Compound  Case  Theory  Remark  Result
amorphous Al2O3 film surface with an areal OH density of 7.2/nm²  reaction C4H12NSi* + H2O → C4H13NOSi + H* at a full inhibitor layer of bis(dimethylamino)dimethylsilane (bound by SiMe2(NMe2)2 + H* → SiC4H12N* + C2H7N; 1.8 per nm²), 1.11 nm² cell, gas at 10 Pa  transition-state theory on rev-vdW-DF2//r2SCAN+rVV10  r2SCAN+rVV10 missed its lab check on layers' densities and losses; a higher saddle may lie on the way; one patch of a glass that a learned potential made; the slab has a lower form; with estimated vibrations  log10 of the forward rate constant from the adsorbed state (s⁻¹) at 250 °C -3.7
amorphous SiO2 film surface with an areal OH density of 4.1/nm²  reaction O-H* + Hf(OtBu)4 → O-Hf(OtBu)3* + tBuOH (Hf(OtBu)4 = tetrakis(tert-butoxo)hafnium) at a full inhibitor layer of butylphosphonic acid (bound by BuPO3H2 + OH* → PC4H10O3* + H2O; 3.4 per nm²), 1.45 nm² cell, gas at 10 Pa  transition-state theory on HSE06-D3(BJ)//r2SCAN+rVV10  not checked against measurements; crowded by its periodic images; from a constrained structure, not a true saddle; one patch of a glass that a learned potential made; other bonds change too; the slab has a lower form; with estimated vibrations  log10 of the forward rate constant from the adsorbed state (s⁻¹) at 250 °C -62.0
pristine W(110)  reaction [C2H5S]* + Hf(NMe2)4 → NMe2* + [C2H5S]Hf(NMe2)3 (Hf(NMe2)4 = tetrakis(dimethylamido)hafnium) at a full inhibitor layer of diethyl sulfide (bound by Et2S → C2H5S* + C2H5*; 2.7 per nm²), less one molecule per cell,, 1.48 nm² cell, gas at 10 Pa  transition-state theory on optB88-vdW//r2SCAN+rVV10  not checked against measurements; from a constrained structure, not a true saddle; the products lie above the transition state; with estimated vibrations  log10 of the forward rate constant from the adsorbed state (s⁻¹) at 250 °C -3.7
a-Si3N4 slab terminated by NH2 (4.3 nm⁻²) and NH (4.3 nm⁻²)  reaction nPrCOOH → C4H7O2* + H* (by O-H scission, opening one of the surface's Si-N bonds; nPrCOOH = butanoic acid), 1.16 nm² cell, gas at 10 Pa  transition-state theory on optB88-vdW//r2SCAN+rVV10  r2SCAN+rVV10 missed its lab check on sticking probabilities; its edge-sharing tetrahedra may be unusually reactive; one patch of a glass that a learned potential made; the slab has a lower form; with estimated vibrations  log10 of the forward rate constant from the adsorbed state (s⁻¹) at 250 °C 9.4
amorphous TiO2 film surface with an areal OH density of 4.1/nm²  reaction O-H* + MoCl5 → O-MoCl4* + HCl at a full inhibitor layer of ethanol (bound by EtOH + OH* → C2H5O* + H2O; 4.1 per nm²), less one molecule per cell,, 1.46 nm² cell, gas at 10 Pa  transition-state theory on HSE06-D3(BJ)//r2SCAN+rVV10  not checked against measurements; from a constrained structure, not a true saddle; one patch of a glass that a learned potential made; the products lie above the transition state; with estimated vibrations  log10 of the forward rate constant from the adsorbed state (s⁻¹) at 400 °C 5.0
pristine Ru(0001)  reaction Hf(NEtMe)4 → Hf(NEtMe)3* + NEtMe* (Hf(NEtMe)4 = tetrakis(ethylmethylamido)hafnium) at a full inhibitor layer of ethanol (bound by EtOH → C2H5O* + ½ H2; 5.7 per nm²), less one molecule per cell,, 1.57 nm² cell, gas at 10 Pa  transition-state theory on optB88-vdW//r2SCAN+rVV10  not checked against measurements; from a constrained structure, not a true saddle; the inhibitors move aside, over an unknown barrier; with estimated vibrations  log10 of the forward rate constant from the adsorbed state (s⁻¹) at 250 °C 0.7
amorphous HfO2 film surface with an areal OH density of 6.7/nm²  reaction Ru(PhEt)(Et-chd) → Ru(PhEt)* + Et-chd (Ru(PhEt)(Et-chd) = (1-ethyl-1,4-cyclohexadiene)(ethylbenzene)ruthenium), 1.19 nm² cell, gas at 10 Pa  transition-state theory on rev-vdW-DF2//r2SCAN+rVV10  this method missed its lab check on sticking probabilities; a higher saddle may lie on the way; a lower path may exist; a structure isn't fully relaxed; crowded by its periodic images; one patch of a glass that a learned potential made; the saddle may be that of another motion; with estimated vibrations  log10 of the forward rate constant from the adsorbed state (s⁻¹) at 250 °C -13.7
bare TiSi2 (C54) (001)  reaction Ru(tmm)(CO)3 → Ru(tmm)(CO)2* + CO* (Ru(tmm)(CO)3 = tricarbonyl(trimethylenemethane)ruthenium) at a full inhibitor layer of butylphosphonic acid (bound by BuPO3H2 → PC4H10O3* + H*; 3.8 per nm²), less one molecule per cell,, 1.57 nm² cell, gas at 10 Pa  transition-state theory on optB88-vdW//r2SCAN+rVV10  not checked against measurements; a surface atom is drawn up, over an unknown barrier; from a constrained structure, not a true saddle; the slab has a lower form; with estimated vibrations  log10 of the forward rate constant from the adsorbed state (s⁻¹) at 250 °C -4.3
clean TiN(100) surface  reaction HfCl4 → HfCl3* + Cl* at a full inhibitor layer of butylphosphonic acid (bound by BuPO3H2 → PC4H10O3* + ½ H2; 5.6 per nm²), 1.78 nm² cell, gas at 10 Pa  transition-state theory on rev-vdW-DF2//r2SCAN+rVV10  not checked against measurements; from a constrained structure, not a true saddle; its electronic state is in doubt; with estimated vibrations  log10 of the forward rate constant from the adsorbed state (s⁻¹) at 250 °C -63.9
pristine Mo(110)  reaction SiH3(NiPr2) → C6H16NSi* + H* (by C-H scission; SiH3(NiPr2) = (diisopropylamino)silane), 1.12 nm² cell, gas at 10 Pa  transition-state theory on optB88-vdW//r2SCAN+rVV10  r2SCAN+rVV10 missed its lab check on sticking probabilities; with estimated vibrations  log10 of the forward rate constant from the adsorbed state (s⁻¹) at 250 °C 5.7